AgNiCoF6 in No. 15 was studied in r²SCAN+U, where its density-of-states mass of conduction electrons equals 14 m0, its effective DOS N_c (T = 300 K) equals 1.3e+21 per cm³, its energy separation to the next conduction band of the same spin equals 0.00 eV, its hole effective mass equals 4.8 m0, its density-of-states mass m_d* for holes equals 6.2 m0 and its VB effective density of states at 300 K equals 3.9e+20 per cm³.
AgCoO2 in P63/mmc was studied in r²SCAN+U, where its density-of-states mass of conduction electrons equals 2.3 m0, its effective DOS N_c (T = 300 K) equals 9e+19 per cm³, its spacing of the two lowest CBs equals 0.05 eV, its hole effective mass equals 3.4 m0, its density-of-states mass m_d* for holes equals 15 m0 and its VB effective density of states at 300 K equals 1.5e+21 per cm³.